First-principles data

BaCa2PbO (P4/mmm) by SCAN (remark: doubtful: it includes the strain energy of another functional's geometry) => energy of mixing from Ba3PbO and Ca3PbO in the Pm-3m structure 110.0 meV/atom